DFT results

formula  space group  method  result
tetragonal BaCoZnP  P4/nmm  r2SCAN+rVV10  site moments (Co) 0.54 μB
monoclinic manganese(III) metaphosphate (MnP3O9)  Cc  r2SCAN+U  site moments (Mn) 3.36 μB